Computed values

Task: estimate the r²SCAN result for K₃Cu₈Te₂S₄ [C2/m, No. 12].
Answer: ρ_calc 4.97 g cm⁻³, E_hull (compound itself excluded from the hull) 3 meV/atom, E_coh per atom 3.52 eV atom⁻¹ and D(E_F) 0.27 per eV per atom

Q: What does HSE06 give for calcium titanium trioxide [R3̄, No. 148]?
A: The magnetic moment per atom is 0.00 Bohr magnetons per atom.

Task: estimate the r2SCAN+rVV10 result for KBiPtHfO₆ [R3, No. 146].
Answer: computed energy band gap 2.18 eV

Task: estimate the r²SCAN result for Ni5O8 [C2/m].
Answer: ρ_calc 5.77 g cm⁻³, E_hull (compound itself excluded from the hull) 24 meV/atom and E_coh per atom 4.56 eV atom⁻¹